Simulation summary

When tetragonal BiSmS (No. 129) is calculated with r²SCAN+rVV10 (remark: 4f moments left out), the net moment is 0.00 μB per atom.
We ran DFT (r2SCAN) on orthorhombic PtMnNa₄S₄ (No. 72) and found that its density is 3.52 g/cm³ and its cohesive energy is 3.54 eV/atom.
When tolovkite (IrSbS) (P213) is calculated with DFT (r2SCAN), the net moment is 0.00 μB per atom.
When tetragonal Be₂Os₂La₂Ca (No. 139) is calculated with r²SCAN+rVV10, the volume is 24.1 Å³ per atom.